compound, space group, system, method, remark, result, lab value
WN, No. 186, -, GGA-PBEsol, -, length of lattice vector a 2.889 Å; length of lattice vector c 6.416 Å; mass density 14.17 g/cc; ⟨d_NN⟩ 1.991 Å; shortest interatomic distance 1.991 Å, "WN (hexagonal, P-6m2): density = 15940 kg/m³"
CoPtO2 delafossite, -, "(11-20) slab, slab thickness = 5.6 Å", GGA-PBE, doubtful: it includes the strain energy of another functional's geometry, E_surf 1.58 J/m2, -
Th2O2SeS, No. 99, -, GGA-PBEsol, -, "highest zone-center phonon frequency of the computed cell 501.2 cm-1; energy of mixing ΔE_mix (reference states: ThOSe and ThOS, both in space group P4/nmm) 10.94 meV atom⁻¹", -
Ge4TeSe3, -, atomically thin sheet, HSE, -, calculated E_gap 1.46 eV, -
Hg4Te3S, No. 215, "As_Te center, substituted fraction x = 1/12", GGA-PBEsol, -, length of lattice vector a 6.328 Å; average distance from the impurity site to the 4 nearest atoms 2.570 Å; change in average atomic volume -1.654 %, -
Sn4ZrHf3Te16, -, atomically thin sheet, PET-OMat-S (machine-learned potential), -, mixing energy relative to isostructural ZrSnTe4 and HfSnTe4 sheets -0.095 meV atom⁻¹, -
InKS2, No. 166, "(11-20) slab, slab thickness = 5.8 Å", HSE06@PBE, -, calculated smallest valence-to-conduction band gap at the same k-point 2.713 eV, -
MoNbN2, No. 156, "(11-20) slab, slab thickness = 7.3 Å", GGA-PBE, -, calculated E_gap 0.00 eV, -